YRe4Si2 (P42/mnm) by r2SCAN+SOC → D(E) averaged from about 0.4 eV below to about 0.4 eV above EF 0.440 states/eV per atom
ScRu2Ga2 (P4/mbm), neutral Sc vacancy, 30-atom cell, from the pure elements by PET-OMAD-S (machine-learned potential) (remark: doubtful: the cell's symmetry or starting geometry may have kept it from a lower structure) → energy of formation 0.71 eV
Y3CoTe(110) surface (P2_1/m, #11), t_film = 6.9 Å by DFT (PBEsol) → average nearest-neighbour interatomic distance 2.672 angstrom, separation of the film's two opposite outermost atomic planes 6.240 angstrom, separation of the closest pair of atoms 2.324 angstrom
Cs2BiF6(111) surface (Fm-3m, #225), t_film = 5.4 Å by DFT-LDA (remark: doubtful: the average over energy may be far from the value at the Fermi level itself, and can even change the other way) → D(E) averaged from about 0.2 eV below to about 0.2 eV above EF 0.547 states/eV per atom